Computed values

germanium-doped Hf₀.₅Zr₀.₅O₂ in the polar Pca2_1 phase, Ge on 6.25% of cation sites, (111) film at -1% biaxial strain, one quasi-random Hf15Zr15Ge2O64 cell
functional: r2SCAN+rVV10
cell volume divided by the number of cation sites: 33.03 Å3
mean polar shift of the anions from ideal fluorite positions: 0.250 Å
half the trace of the in-plane stress tensor (tensile positive): -4.2 GPa

the reaction NH2* → NH* + H* on Si-terminated tetragonal MoSi2(112) precovered with 9.7 N per nm², 1.24 nm² cell
functional: harmonic transition-state theory on optB88-vdW//rev-vdW-DF2
remark: the same calculation in rev-vdW-DF2 missed its lab check on clean surfaces' barriers; the surface itself rearranges; the layer rearranges into a lower form than its reference; the layer has a lower arrangement that the search missed; the barrier may be too high, as the path starts above the reactants' lowest state; may include a further rebuilding of the surface; the barrier may be too low, as DFT didn't follow the whole path
log10 k_b (s⁻¹ per site, unit coverages) at 300 °C: -8.3

gas-phase dissociative ionization e⁻ + GaHEt → GaH⁺ + C2H5 + 2 e⁻
functional: B2GP-PLYP-D3(BJ)//ωB97X-D3(BJ)
remark: not checked against measurements
0 K thermochemical threshold energy: 9.64 eV

the reaction Al(CH3CH(CH2)CH3)(CH3)* → Al(CH3)* + CH3CH(CH2)CH3* on Al-terminated Al3Ta(110)
functional: r2SCAN+rVV10//rev-vdW-DF2
remark: the same calculation in rev-vdW-DF2 missed its lab check; no saddle was found on the path; the top lies below the separated reactants or products
proposed-path barrier height above the adsorbed initial state: 0.13 eV

an extra O atom in amorphous Ta4N, mean over cells, most stable site half filled in equilibrium with ideal triplet O2 gas
functional: RPBE on rescaled r2SCAN geometries
remark: not checked against measurements; a most stable site has a host atom moved to another place, and a lower one may have been missed; a learned potential made the glass
log10 of the gas pressure in bar at 25 °C: -111.5
log10 of the gas pressure in bar at 100 °C: -87.2
log10 of the gas pressure in bar at 400 °C: -44.1

amorphous HfO₂ with 6.7 OH groups/nm², C atom (in C6H18HfN3; bonded to 3 H and N; one of 6 alike) of the adsorbed product of the step O-H* + Hf(NMe2)4 → O-Hf(NMe2)3* + HNMe2, coverage 0.84 per nm²
functional: r2SCAN+rVV10
remark: one small patch, and a learned potential made the glass; the product may have lower forms
minimum bond distance r_min(C–H): 1.09 Å
longest C–H bond length: 1.10 Å
carbon–nitrogen bond length: 1.45 Å
z − z(top heavy atom of the adsorbate-free surface): 3.0 Å

Er-substituted polar orthorhombic ZrO₂ with Er on 6.25% of cation sites and 1.56% of the O sites vacant to compensate it, (111) film at +2% biaxial strain, one quasi-random Zr30Er2O63 cell
functional: r2SCAN+rVV10
effective number of nearest neighbors of Er: 6.4
d_mean(Er), bond length: 2.268 Å
effective number of nearest neighbors of Zr: 6.5
d_mean(Zr), bond length: 2.151 Å
effective number of nearest neighbors of O: 3.3
d_mean(O), bond length: 2.156 Å

Cu2O(100) with 5.6 bridging OH per nm² (a model of copper's native oxide), acetylacetone (enol) adsorbed, 1.43 nm² cell
functional: rev-vdW-DF2//r2SCAN+rVV10
remark: not checked against measurements
adsorption energy for molecular (undissociated) adsorption, negative if favourable: -0.75 eV

cubic diamond (carbon), P at an interstitial site
functional: r2SCAN with HSE06 band edges
remark: a lower state may be missing; the host's gap may be too narrow
transition level ε(0/+1) measured from the VBM: 1.62 eV
transition level ε(0/+1) measured down from the CBM: 3.68 eV
transition level ε(-1/0) measured from the VBM: 4.20 eV
transition level ε(-1/0) measured down from the CBM: 1.10 eV

amorphous In-Ga mixed oxide with a molar In-to-Ga ratio of 2:1, In atom (bonded to 5 O at 2.03 to 2.46 Å), defect-free, quenched sample 1
functional: HSE06 on r2SCAN geometries
remark: such values missed their lab check, which had only other elements; a learned potential made the glass
quadrupole coupling constant C_Q of ¹¹⁵In: 213 MHz

Ba-doped SrHfO₃ perovskite (6 Ba replacing Sr per 8 f.u.), one quasi-random cell, stress-free, space group P2/m
functional: DFT-PBEsol
remark: not checked against measurements; its symmetry isn't settled
softest optical mode frequency at Γ (40 atoms per cell, LO-TO splitting not included): 3 cm⁻¹
maximum optical phonon frequency at Γ (40-atom cell, LO–TO splitting neglected): 819 cm⁻¹

gas-phase DI channel e⁻ + RuH₂(CO) → 2e⁻ + RuH(CO)⁺ + H
functional: B2GP-PLYP-D3(BJ)//ωB97X-D3(BJ)
remark: not checked against measurements
0 K thermochemical threshold energy: 11.03 eV

Si–N bond cleavage by F⁻ in the silicon nitride cluster model Si(NHSiH₃)₂(NH₂)-NH₂ in aqueous solution, 3 further explicit waters, etchant at 1 mol/L, associative path
functional: r2SCAN-D4/SMD//B3LYP-D4
remark: this method missed its lab check; in ωB97M-V/SMD it lies below a neighboring minimum, so is no barrier from that side
Gibbs free energy of the second transition state (H transfer) relative to the separated reactants at 25 °C: 26.9 kJ mol⁻¹

Ru(0001) slab, initially bare, with F surface coverage of 1.3 atoms per square nanometre, removal of one surface atom as Ru(g), 0.76 nm² cell
functional: RPBE//r2SCAN+rVV10
remark: not checked against measurements; an upper bound
ΔE_rem (minimum over sites found, any ligands supplied by the surface): 7.11 eV

gas-phase reaction Pd(PF3)4 → Pd(PF3)3 + PF3
functional: CCSD(T)//PBE0-D3(BJ)
remark: not checked against measurements
bond-breaking enthalpy at 298 K: 86.5 kJ mol⁻¹

amorphous SiO₂ with 4.1 OH/nm², inhibitor layer of 1,2,4-triazole (bound by triazole + OH* → C2H2N3* + H2O), 1.45 nm² cell
functional: rev-vdW-DF2//r2SCAN+rVV10
remark: r2SCAN+rVV10 missed its lab check on layers' densities and losses; one patch of a glass that a learned potential made; the full layer is unfavourable at 200 °C and 100 Pa; the slab has a lower form; this layer may not form
coverage at saturation, defined by site exhaustion or by further molecules gaining over 0.7 eV less than the first: 3.4 molecules per nm²

amorphous InGaZnO₄ with 6.9 OH/nm², HfCl4 adsorbed on a full inhibitor layer of (dimethylamino)trimethylsilane (bound by SiMe3(NMe2) + H* → SiC3H9* + C2H7N; 3.4 per nm²), 1.16 nm² cell
functional: r2SCAN+rVV10
remark: not checked against measurements; one patch of a glass that a learned potential made; the slab has a lower form
adsorption energy for molecular (undissociated) adsorption, negative if favourable: -0.38 eV

amorphous In-Ga-Zn-O (In:Ga:Zn = 3:1:1), O atom (bonded to 1 In, 1 Ga and 1 Zn; 2.82 Å from the defect) at an O vacancy holding one H (charge +1; as H on metal; the missing O was bonded to 1 In and 3 Zn; nearest metals In at 2.0 Å, Zn at 2.1 Å, Zn at 2.2 Å, Zn at 2.7 Å and Zn at 3.2 Å)
functional: HSE06 on r2SCAN geometries
remark: such values missed their lab check; a learned potential made the glass
C_Q (e²qQ/h) of ¹⁷O: 4.38 MHz

gaseous RuOBr4⁻, doublet, anion of: tetrabromooxoruthenium
functional: ωB97X-D3(BJ)
minimum Br atomic spin population (Hirshfeld): -0.02
maximum Hirshfeld spin population ρ_s(Br): 0.04

gas-phase reaction e + AlF(NH₂)₂ → NH₂⁺ + AlF(NH₂) + 2e
functional: r2SCAN-D4//ωB97X-D3(BJ)
remark: not checked against measurements
0 K thermochemical threshold energy: 15.42 eV

wurtzite GaN containing 4.17 at.% boron relative to total cations, (0001) film at 0% biaxial strain, one quasi-random Ga46B2N48 cell
functional: r2SCAN+rVV10
remark: not checked against measurements
k_t^2: 1.4 %

amorphous Ta₂O₅ with 4.7 OH/nm², reaction O-[C5H13O2Si]* + HfCl4 → O-HfCl3* + [C5H13O2Si]Cl at a full inhibitor layer of trimethoxy(propyl)silane (bound by Si(nPr)(OMe)3 + H* → SiC5H13O2* + CH4O; 1.6 per nm²), 1.27 nm² cell, gas at 10 Pa
functional: transition-state theory on rev-vdW-DF2//r2SCAN+rVV10
remark: not checked against measurements; one patch of a glass that a learned potential made; the slab has a lower form; with estimated vibrations
lg(k/s⁻¹) for the reaction starting from the adsorbed state, 250 °C: -5.9

formation of the OH⁺ fragment ion via e⁻ + Rh(OH) → Rh + OH⁺ + 2e⁻ in the gas phase
functional: PBE0-D3(BJ)//ωB97X-D3(BJ)
remark: not checked against measurements; a ground state's spin is unsure; an atom's spin-orbit lowering may be too small
0 K thermochemical threshold energy: 15.87 eV

isolated neutral Cl–Re diatomic system, lowest electronic state found, classical scattering by the repulsive part of the potential, by centre-of-mass energy
functional: scalar-relativistic MP2
remark: not checked against measurements
MTCS at 100 eV: 4.06 Å²
MTCS at 300 eV: 2.56 Å²
MTCS at 1000 eV: 1.38 Å²
MTCS at 3000 eV: 0.712 Å²

a-Si₃N₄ with 4.3 NH₂/nm² and 4.3 NH/nm², surface Si atom (bonded to 3 N, and to O of the adsorbate; 1.4 Å below the adsorbate-free surface's top heavy atom) beside reacted MeSO3H (split into CH3O3S (on Si) and H (on N)), coverage 0.86 per nm²
functional: r2SCAN+rVV10
remark: one small patch, and a learned potential made the glass; the surface is metastable, as it has a lower form; other products may be lower
minimum bond distance r_min(Si–N): 1.70 Å
longest Si–N bond length: 1.71 Å
substrate–adsorbate bond distance d(Si–O): 1.72 Å

rutile GeO2 [P42/mnm], Zr on Ge's site, charge 0, atom: O with 2 Ge at 1.86 to 1.87 Å and 1 Zr at 2.04 Å, 2.0 Å from the defect
functional: DFT-r2SCAN
ground-state q_Bader(O): -1.31 e
Bader charge difference Δq of O (defective minus pristine crystal): -0.02 e

fcc nickel, O at an interstitial site, in the lowest form on its migration path
functional: RPBE
remark: a rival form or path lies close; this method missed its lab check
relaxation volume ΔV_rel: 13.0 Å3

polar orthorhombic (Pca21) ZrO2 with Ca on 3.12% of the cation sites and compensating vacancies on 1.56% of the O sites, clamped to the polar phase's (111) plane at -2% biaxial strain, in its own lowest orientation, one quasi-random Zr31CaO63 cell
functional: HSE06 on r2SCAN+rVV10 geometries
remark: not checked against measurements
offset of the highest occupied level from that of the polar Pca2_1 film, aligned at the anions: 0.00 eV
E_CBM − E_CBM(polar Pca21 film), aligned at the anions: 0.00 eV

Ir(acac)(CO)2 adsorbed on Ir(111) precovered with 5.6 CO per nm², 1.61 nm² cell, acac: acetylacetonate
functional: rev-vdW-DF2
d_min(Ir_ads-Ir_surf): 2.63 Å
closest C(ads)–Ir(surf) contact: 1.95 Å
maximum C–C bond distance in the adsorbate: 1.50 Å
r_max(Ir–O), adsorbate-internal bonds: 2.04 Å
r_max(C–O), adsorbate-internal bonds: 1.29 Å
d_Ir–C of the adsorbed species: 2.07 Å

Cu atom adsorbed on the Al/Cu-terminated C2/m-CuAl(100) surface, ideal cut, lowest-energy termination, cell with β = 125°
functional: DFT-PBEsol
remark: not checked against measurements; a lower form of the defect may exist; this ideal face wouldn't be stable in equilibrium
effective formation energy at 300 °C relative to the stoichiometric bulk crystal: 0.81 eV

amorphous In-Ga-Zn oxide (In:Ga:Zn = 4:1:1), O atom (neighbours Zn at 2.04 Å (which has 4 O), In at 2.09 Å (5 O), Ga at 2.11 Å (5 O), In at 2.16 Å (6 O); 2.79 Å from the defect) at interstitial H (charge -1; as H on metal; nearest metals In at 1.9 Å, In at 2.1 Å, In at 2.9 Å, In at 3.0 Å and Zn at 3.4 Å)
functional: HSE06 on r2SCAN geometries
remark: such values missed their lab check; a learned potential made the glass; usually not the lowest form at this charge
C_Q (e²qQ/h) of ¹⁷O: -2.01 MHz
η_Q: 0.70

wurtzite Al₀.₈₃Sc₀.₁₇N containing 8.33 at.% indium relative to total cations, stress-free, one quasi-random Al36Sc8In4N48 cell, single domain
functional: DFT (LDA)
remark: not checked against measurements
C11: 327 GPa
C12: 148 GPa
C13: 128 GPa
C33: 272 GPa
C44: 96 GPa